* PdAuAgIn2 (P3m1), in the NiAuAgIn2 lattice: DFT-PBEsol (remark: without LO-TO splitting) maximum zone-center phonon frequency (no LO-TO splitting) 198 cm⁻¹
* AlB2N2P (I-4m2): hybrid DFT (HSE06) calculated band gap Eg 2.10 eV
* CsRbCaBrI3 (Imm2), in the CsRbCaClI3 lattice: DD-RSH-CAM calculated minimum direct band gap 6.454 eV
* FePt2Zn (P4/mmm): DFT (r2SCAN) (remark: without LO-TO splitting) maximum zone-center phonon frequency (no LO-TO splitting) 257 cm⁻¹
* CoB (Pnma): BLYP calculated band gap Eg 0.00 eV [expt.: band gap = 0 eV (a metal, no gap)]
* Bi3O4Cl (P4/mmm): r²SCAN+D4 lowest optical-branch frequency at the BZ center (negative for an imaginary mode) 55.13 cm⁻¹, one-third of the trace of the high-frequency dielectric tensor 5.713, isotropically averaged refractive index n(λ → ∞) 2.390
* GaB3As2PSb (Cm): DFT (LDA) heat of formation 0.12 eV per atom
* BaCu2Al (R-3m), under uniaxial strain of +2.25% in the [0001] direction, other dimensions fixed: hybrid DFT (HSE06) (remark: without LO-TO splitting) maximum zone-center phonon frequency (no LO-TO splitting) 293 cm⁻¹